DFT results

When Rh(CH₂CHCH₂)(CO)₂* dissociation into Rh(CO)₂* and CH₂CHCH₂* on Rh(211) is calculated with rev-vdW-DF2 (remark: an earlier saddle may be higher), the Rh-C distance in the transition state (breaking bond) is 3.31 Å, the magnitude of the transition state's imaginary frequency (rigid slab) is 64 cm-1, the net Bader charge on the adsorbate in the transition state is -0.31 e and the zero-point correction to the forward barrier is 0.00 eV.